When SiCl2SiCl3 adsorbed on Si-terminated IrSi(011) (axes b < a < c) precovered with 10.2 P per nm² (1.57 nm² cell) is calculated with rev-vdW-DF2 (remark: the surface itself rearranges; an adsorbed state may be short-lived), the net Bader charge on the adsorbate is 0.30 e, the work function change on adsorption is 0.26 eV and the highest harmonic wavenumber of the adsorbate is 577 cm-1.

When the reaction H2(g) + C2H5* → H* + C2H6(g) (exchange with a surface group; the molecule's H atom bonds to the surface group's C atom, and the rest of the molecule stays on the surface) at a surface Al atom on otherwise clean AlN(11-20) (a neighbouring N bears H, 1.07 nm² cell) is calculated with r2SCAN+rVV10 (remark: not checked against measurements), the adsorption energy before reaction (negative if bound) is -0.21 eV and the reaction energy (from the separated reactants to the separated products) is -0.20 eV.

When the reaction AlH₃F* → AlH₃* + F* on Al-terminated D023-ZrAl₃(110) is calculated with harmonic transition-state theory on RPBE//rev-vdW-DF2, the log10 of the forward rate constant in s⁻¹ (200 °C) is 12.2, the log10 of the forward rate constant in s⁻¹ (300 °C) is 12.3, the log10 of the forward rate constant in s⁻¹ (400 °C) is 12.4 and the log10 of the backward rate constant in s⁻¹ (300 °C, per site at unit coverages) is 9.6.

When ScN (scandium nitride) (space group Fm-3m) (tensile loading in the [110] direction, uniaxial stress state) is calculated with GGA-PBEsol (remark: past the first instability in r2SCAN), the true tensile stress (at 37.5% tensile strain) is 46.4 GPa.

We ran r2SCAN+rVV10 on the reaction Si-Si + NH3 → Si-NH2 + H-Si of one molecule with one Si-Si bond in silicon-rich hydrogenated amorphous silicon nitride (SiN:H) with 13% H (modelled as Si52N56H16) (at one 2.36 Å bond picked as typical, with the attacked Si bonded to 1 H, 2 N and 1 Si, and the leaving Si to 3 N and 1 Si at angles of 104°, 107° and 116° to the bond, with the molecule beside it, before it reacts) (remark: the glass is a bond-switching model) and found that its distance from the attacked Si to the leaving Si is 2.46 Å, its distance from the attacked Si to the molecule's N is 1.98 Å, its distance from the molecule's N to the transferred H is 1.02 Å and its distance from the leaving Si to the transferred H is 3.27 Å.

We ran rev-vdW-DF2 on an ordered monolayer of the silanetriol C6H7F9O3Si (O-H* + R-Si(OH)3 → O-Si(OH)2R* + H2O, R = 1H,1H,2H,2H-perfluorohexyl) on OH/NH-terminated β-Si₃N₄(0001) (6.0 and 6.0 nm⁻², respectively) (2 molecules/nm², 1 per cell) (remark: this kind of calculation missed its lab check; such changes were mostly too negative; the silanes aren't cross-linked) and found that its change in work function on coating (the step in the vacuum level, with no band bending) is -1.41 eV.

We ran r2SCAN+rVV10 on rev-vdW-DF2 geometries on an ordered monolayer of the alkyne C12H5F17 (R-C≡CH → RCC* + ½ H2, R = 1H,1H,2H,2H-perfluorodecyl) on bare Al(111) substrate (2.9 molecules/nm², 1 per cell) (remark: not checked against measurements; a thicker slab binds a little more weakly) and found that its reaction energy per molecule (from the uncoated surface and the gas, negative if favourable) is -1.26 eV.

We ran harmonic transition-state theory on RPBE//rev-vdW-DF2 on the elementary step cyclo[C(CH₃)(SiCl)CHCHCHCH]* → (MeCp)* + SiCl* on Si-terminated (021) ZrSi₂ in the c < a < b axis convention and found that its log10 of the forward rate constant in s⁻¹ (200 °C) is 11.2, its log10 of the forward rate constant in s⁻¹ (300 °C) is 11.6, its log10 of the forward rate constant in s⁻¹ (400 °C) is 11.9 and its log10 of the backward rate constant in s⁻¹ (300 °C, per site at unit coverages) is 2.1.